Al$_4$O$_{10}$TiZr [Amm2, orthorhombic] | rigid-ion Morse (force field) (remark: doubtful: the cell and its end members may not have kept one structure) | alloy formation enthalpy from the Cmcm parent compounds Al$_2$TiO$_5$ and Al$_2$ZrO$_5$: 13.19 meV atom⁻¹
AgCuAl [Imm2], (100) surface, 9.1 Å film | optB86b-vdW | calculated VBM–CBM gap: 0.00 eV